Calculated properties

optPBE-vdW gives infinite-layer LaNiO2 (+2.4% strain applied along the [001] axis) (remark: doubtful) a V/N of 13.5 Å³ per atom.